With PBEsol, we obtain for NaYIn2I6 [R3] a directional harmonic mean hole mass ⟨1/m<sub>h</sub>*⟩⁻¹ of 1.382 m_e.

Calculations on Ga9 Mn3 Y1 [C2/m, no. 12] (ε_[001] = -1.5%, uniaxial) with PET-OMat-S (machine-learned potential) yield a V/N of 15.9 Å3/atom.